{"formula": "Be1 Cd2 Se1 Te2", "sg": "I-4m2, no. 119", "xc": "DFT-PBEsol", "lowest Γ-point phonon frequency excluding acoustic modes (imaginary reported as negative) [1/cm]": 39.14}
{"formula": "Cu2 Mg1 Sc1", "sg": "P4/mmm, no. 123", "case": "Au(Cu) defect, 1/16 substitution", "xc": "SevenNet-0 (machine-learned potential)", "substitution energy [eV]": -0.98}
{"formula": "O4 Ti1 W1", "case": "(110) thin film, ~7 Å slab cut parallel to {100} of the tetragonal parent structure, with Se occupying the outermost O sites", "xc": "DFT-HSE06", "calculated direct band gap [eV]": 0.701}
{"formula": "ordered Zn0.2Cd0.8S", "sg": "I-4, no. 82", "xc": "Stillinger-Weber (force field)", "Hill-averaged shear modulus GH [GPa]": 37.93, "Young's modulus (Voigt–Reuss–Hill average) [GPa]": 94.77, "elastic tensor component C11 [GPa]": 110.2, "elastic tensor component C12 [GPa]": 38.52, "elastic tensor component C13 [GPa]": 41.27, "elastic tensor component C33 [GPa]": 105.0}
{"formula": "Cu1 Nb2 Sn1", "sg": "P4/mmm, no. 123", "case": "V(Sn)⁰ defect, relative to the pure elements, supercell of 32 atoms", "xc": "r²SCAN+SOC", "remark": "doubtful: it includes the strain energy of another functional's geometry", "defect formation energy [eV]": 3.37}
{"formula": "In2 Sr2 Zn1", "sg": "C2/m, no. 12", "case": "V(Zn)⁰ defect, relative to the pure elements, supercell of 30 atoms", "xc": "DFT-HSE06", "remark": "doubtful: it includes the strain energy of another functional's geometry", "defect formation energy [eV]": 1.14}
{"formula": "Br6 Cd1 In1 Tl1 (11-20)", "sg": "P312, no. 149", "case": "7.0 Å thick", "xc": "DFT-HSE06", "electron affinity [eV]": 3.80}
{"formula": "CuPt-ordered GaP0.5As0.5 (11-20)", "case": "3.9 Å thick", "xc": "DFT-r2SCAN", "mean nearest-neighbour distance [angstrom]": 2.318, "slab thickness d between the centres of the outermost atoms [angstrom]": 2.560, "shortest nearest-neighbor distance [angstrom]": 2.281}
{"formula": "Nb1 Sn2 (100)", "sg": "I4/mcm, no. 140", "case": "10.3 Å thick", "xc": "MACE-MPA-0 (machine-learned potential)", "surface energy γ [J/m2]": 1.22}
{"formula": "Al1 Au1 Ca1 Sr1", "sg": "Amm2, no. 38", "xc": "DFT-r2SCAN", "lattice parameter a [angstrom]": 4.537, "b-axis lattice constant [angstrom]": 4.446, "unit cell dimension c [angstrom]": 11.61}
{"formula": "GdIr2Si2", "sg": "I4/mmm", "case": "(100) surface, 4.0 Å film", "xc": "SevenNet-0 (machine-learned potential)", "remark": "not the ground state", "surface energy γ [J/m2]": 1.40}
{"formula": "Cu2 Hf2 Pd1", "sg": "P4/mbm, no. 127", "xc": "optB86b-vdW", "near-Fermi-level density of states (DOS, window half-width ≈ 0.4 eV) [states/eV per atom]": 0.794}
{"formula": "Co1 Ni4 (110)", "sg": "I4/m, no. 87", "case": "3.9 Å thick", "xc": "PBEsol+DMFT", "calculated band-gap energy [eV]": 0.00}
{"formula": "Al2 Ir1 (001)", "sg": "Cmcm, no. 63", "case": "17.8 Å thick", "xc": "DFT-r2SCAN", "work function [eV]": 4.21}
{"formula": "ordered Hf0.5Zr2.5C2 (100)", "sg": "C2/m, no. 12", "case": "20.8 Å thick", "xc": "optB88-vdW", "remark": "doubtful: it includes the strain energy of another functional's geometry", "surface energy γ [J/m2]": 1.69}
{"formula": "K2NiF4-type C2S", "xc": "DD-r²SCANH", "calculated max. energy gap near EF [eV]": 7.606, "calculated energy separation between the highest filled and lowest empty states [eV]": 7.606}